First-principles data

tetragonal Cs2CdCl2F2 (I4/mmm)
functional: r2SCAN+rVV10
energy of formation: -2.4 eV per atom

orthorhombic Sc2ZrO5 (Cmcm)
functional: DFT-r2SCAN
volume: 14 Å³ per atom